{"compound": "SiO2", "space_group": "Pnma", "measured": "SiO2 (phase not stated): band gap 9.0 eV (300 K)", "method": "DFT-HSE06", "computed band gap [eV]": 7.35}
{"compound": "AsFePd", "space_group": "#129", "system": "on the lattice of FePdP", "method": "r2SCAN-L", "computed band gap [eV]": 0.00}
{"compound": "B2 TaRu", "space_group": "Pm-3m", "system": "at 3 GPa", "method": "AM05+SOC", "computed band gap [eV]": 0.00}
{"compound": "HfZrS3", "space_group": "C2/m", "system": "+2.4% uniaxial strain along [100]", "method": "DFT-PBEsol", "computed band gap [eV]": 0.00}